Simulation summary

Task: estimate the r²SCAN+D3(BJ) result for monoclinic In6Te5S (space group Cm, #8).
Answer: mean interatomic distance between tellurium and its 3 nearest neighbouring atoms 2.842 angstrom and mean interatomic distance between sulfur and its 3 nearest neighbouring atoms 2.560 angstrom

Task: estimate the r²SCAN+D3(BJ) result for triclinic Hf3STe2Se3 (space group P1, #1).
Answer: mean interatomic distance between tellurium and its 3 nearest neighbouring atoms 2.884 angstrom

Task: estimate the r²SCAN+D3(BJ) result for triclinic Zr4S2Te5Se (space group P1, #1).
Answer: mean interatomic distance between tellurium and its 3 nearest neighbouring atoms 2.910 angstrom

Q: What does r²SCAN+D3(BJ) give for monoclinic In2Ga4TeS3Se2 (space group Cm, #8)?
A: The mean interatomic distance between tellurium and its 3 nearest neighbouring atoms is 2.705 angstrom and the mean interatomic distance between sulfur and its 3 nearest neighbouring atoms is 2.417 angstrom.

Q: What does rVV10 give for monoclinic In2Sb2Te5Se (space group Pm, #6)?
A: The mean interatomic distance between tellurium and its 3 nearest neighbouring atoms is 3.075 angstrom and the mean interatomic distance between selenium and its 3 nearest neighbouring atoms is 2.794 angstrom.

Task: estimate the r²SCAN+D3(BJ) result for Cu2VTe2S2 (space group Cmm2).
Answer: mean interatomic distance between tellurium and its 3 nearest neighbouring atoms 2.560 angstrom

Q: What does r²SCAN+D3(BJ) give for Bi2Sb2S2Te3Se (space group Cm)?
A: The mean interatomic distance between tellurium and its 3 nearest neighbouring atoms is 3.052 angstrom and the mean interatomic distance between selenium and its 3 nearest neighbouring atoms is 2.828 angstrom.

Q: What does HSE06 give for monoclinic SbGa3Se4TeS (space group Cm, #8)?
A: The mean interatomic distance between tellurium and its 3 nearest neighbouring atoms is 2.633 angstrom and the mean interatomic distance between sulfur and its 3 nearest neighbouring atoms is 2.540 angstrom.

Q: What does r2SCAN give for monoclinic Fr2Rb2Ag4Te3Se (space group Cm, #8)?
A: The mean interatomic distance between tellurium and its 3 nearest neighbouring atoms is 2.779 angstrom and the mean interatomic distance between selenium and its 3 nearest neighbouring atoms is 2.695 angstrom.

Q: What does r²SCAN+D3(BJ) give for monoclinic Bi4TeSe5 (space group Cm, #8)?
A: The mean interatomic distance between tellurium and its 3 nearest neighbouring atoms is 3.021 angstrom and the mean interatomic distance between selenium and its 3 nearest neighbouring atoms is 2.943 angstrom.

Task: estimate the r²SCAN+D3(BJ) result for monoclinic Bi2Sb2S2TeSe3 (space group Cm, #8).
Answer: mean interatomic distance between tellurium and its 3 nearest neighbouring atoms 2.971 angstrom and mean interatomic distance between selenium and its 3 nearest neighbouring atoms 2.878 angstrom

Task: estimate the HSE06+D3 result for monoclinic Ga2TeS (space group C2/m, #12).
Answer: mean interatomic distance between tellurium and its 3 nearest neighbouring atoms 2.637 angstrom

Task: estimate the r²SCAN+D3(BJ) result for orthorhombic GaAlTe2Se (space group Cmc21, #36).
Answer: mean interatomic distance between tellurium and its 3 nearest neighbouring atoms 2.724 angstrom

Q: What does r²SCAN+D3(BJ) give for monoclinic Ta4C2Se2TeS (space group Cm, #8)?
A: The mean interatomic distance between tellurium and its 3 nearest neighbouring atoms is 2.816 angstrom and the mean interatomic distance between sulfur and its 3 nearest neighbouring atoms is 2.490 angstrom.